Calculated properties

Task: estimate the HSE06 on r²SCAN geometries result for an O atom (bonded to 2 In, 1 Ga and 1 Zn; 3.09 Å from the defect) at an O vacancy holding one H (charge -1; as H on metal; the missing O was bonded to 1 In, 1 Ga and 1 Zn; nearest metals In at 1.8 Å, Zn at 1.9 Å, Ga at 2.1 Å, In at 2.7 Å and In at 3.5 Å) in amorphous InGaZnO4 (remark: such values missed their lab check; a learned potential made the glass; it may ionize in a larger cell; metals trap two of the electrons, and in HSE06 such forms are almost never as stable as charge +1).
Answer: quadrupole coupling C_Q of ¹⁷O -3.50 MHz